First-principles data

CdZnSeTe (space group #25) | PET-OMAD-S (machine-learned potential) | mean lattice thermal conductivity at 300 K 5.370 W/(m K) | mean lattice thermal conductivity at 300 K with a single isotope of each element 5.479 W/(m K)